According to optB88-vdW//rev-vdW-DF2, the reaction Mo(EtCp)* → Mo(cyclo[C(CHCH3)CHCHCHCH])* + H* on Mo(110) (remark: the same calculation in rev-vdW-DF2 missed its lab check) has an activation barrier relative to the adsorbed reactant of 0.33 eV.
According to RPBE//rev-vdW-DF2, the dissociation of adsorbed CH<sub>3</sub>OH into adsorbed CH<sub>2</sub>OH and H on Ru(10-15) has an activation barrier relative to the adsorbed reactant of 0.63 eV and an E<sub>TS</sub> relative to the gas-phase reactant of 0.23 eV.